Formula, Case, Theory, Remark, Result
aluminum nitride (AlN), "point defect Os_Al, net spin 0 μB at charge +1 and 1 μB at charge 0", HISS, such values missed their lab check, "spectral width of the emission at T = 0 K (e⁻ capture, initial q = +1) 0.54 eV; PL band width W(0 K) for hole capture by the 0 state 0.55 eV"
MoCl5 adsorbed on bare monoclinic HfO2(001), "coverage 0.95 per nm², intact", r²SCAN+rVV10, "the surface is metastable, as it has a lower form", surface deformation energy 2.33 eV; ΔE_def of the adsorbate 1.49 eV; interaction energy of the strained adsorbate and surface in the distortion/interaction analysis -7.66 eV; nonlocal vdW term of the adsorption energy -0.79 eV; ΔZPE of adsorption 0.04 eV; highest normal-mode wavenumber of the adsorbate in the harmonic approximation 406 cm-1
*CH3F → *CH3 + *F on the Al/Ru-terminated RuAl(110) facet, -, r²SCAN+rVV10//rev-vdW-DF2, not checked against measurements; the slab's lower magnetic state isn't used, reaction energy for separately adsorbed reactants and products -1.55 eV
4H-SiC(0001) with every top-layer Si capped by one OH, "reaction O-H* + AlMe3 → O-AlMe2* + CH4 (first ligand exchange), 0.98 nm² cell", HSE06-D3(BJ)//r²SCAN+rVV10 with a ωB97M-V cluster correction, not checked against measurements; on the hexagonally stacked one of this polytype's two terraces, "E(pre-reaction complex) − E(surface) − E(gas-phase reactant) -0.80 eV; reaction energy from separated reactants to separated products -2.45 eV; reaction energy ΔEr before product desorption, referenced to the separated reactants -2.61 eV; desorption energy of the gaseous byproduct 0.16 eV"
amorphous indium gallium zinc oxide with an atomic ratio of In:Ga:Zn = 3:1:2, "O atom (bonded to 1 In and 3 Zn; 3.17 Å from the defect) at an O vacancy (charge 0; the missing O was bonded to 1 In and 2 Zn; nearest metals Zn at 1.7 Å, Zn at 1.8 Å, In at 1.8 Å, In at 3.2 Å and Ga at 3.5 Å)", DFT (r2SCAN), such values missed their lab check; a learned potential made the glass, ¹⁷O quadrupole coupling constant (C_Q) 3.06 MHz; EFG tensor asymmetry 0.64
amorphous InGaO_x (In/Ga = 1/5), "In atom (bonded to 6 O; 2.84 Å from the defect) at interstitial H (charge +1; as a hydroxyl; nearest metals Ga at 2.3 Å, Ga at 2.5 Å, In at 2.8 Å, Ga at 2.8 Å and In at 3.3 Å)", HSE06 on r²SCAN geometries, "such values missed their lab check, which had only other elements; a learned potential made the glass; includes a lasting rearrangement of the glass", quadrupole coupling constant C_Q of ¹¹⁵In 237 MHz
Ru(CO)5 adsorbed on Ru(0001) precovered with 3.8 CO per nm², 1.59 nm² cell, optB88-vdW//rev-vdW-DF2, the same calculation in rev-vdW-DF2 missed its lab check on clean surfaces; a ligand is bound by another atom than usual; it may split as it lands; an adsorbed state may be short-lived, change in adsorption energy relative to the clean surface (positive = weaker binding) 0.37 eV
Zn_2 on ML 1T-PtSe2, unreacted with the surface, HSE06+D3(BJ)//r²SCAN+rVV10, the same calculation in r2SCAN+rVV10 missed its lab check, "total energy difference, heaped or upright configuration minus flat-lying configuration 0.32 eV"